{"formula": "substitutional Sn on the Pd site in amorphous Pd₈₀Si₂₀", "case": "average over sites", "xc": "PBEsol on r²SCAN geometries", "remark": "not checked against measurements; a learned potential made the glass; sites were chosen for an easy hop of the host's atom", "barrier to hop into a neighbouring Pd vacancy [eV]": 0.18}